Calculated properties

Crystal	Space group	Functional	Mean Lu–neighbor distance (4 nearest neighbors) [Å]	Mean Sc–neighbor distance (4 nearest neighbors) [Å]
Ga2LuO6Sc	Cm, #8	GGA-PBEsol	2.167	1.990